First-principles data

LiAgV₂Te₃ in P6₃mc (temperature: 300) was studied in Boltzmann equation in r²SCAN, where its r2SCAN average phonon linewidth-to-frequency ratio at 300 K equals 3.2 % and its off-diagonal share of κ_lat at 300 K with the r2SCAN meta-GGA equals 7.00 %.
V₂SiSe₄ in Pnma (temperature: 300) was studied in Boltzmann equation in r²SCAN, where its r2SCAN average phonon linewidth-to-frequency ratio at 300 K equals 0.5 %.